With r2SCAN meta-GGA, we obtain for Eu3Pt7B2 (R-3m) a states at the Fermi level of 0.56 per eV per atom. With r2SCAN meta-GGA, we obtain for YNiIn2 (Cmcm) a states at the Fermi level of 0.41 per eV per atom. Calculations on TiZnAl6 (P4/mmm) with r2SCAN meta-GGA yield a states at the Fermi level of 0.40 per eV per atom. With r2SCAN meta-GGA, we obtain for Hf6IrSe2 (P-62m) a states at the Fermi level of 0.48 per eV per atom. With r2SCAN meta-GGA, we obtain for Y3RhGa3Ge2 (P-62m) a states at the Fermi level of 0.25 per eV per atom. With r2SCAN meta-GGA, we obtain for rhodium ditelluride (C2/m) a states at the Fermi level of 0.20 per eV per atom. Calculations on Zr2ZnC (R-3m) with r2SCAN meta-GGA yield a states at the Fermi level of 0.32 per eV per atom. With r2SCAN meta-GGA, we obtain for FeRu2Rh9 (P4/mmm) a states at the Fermi level of 0.98 per eV per atom.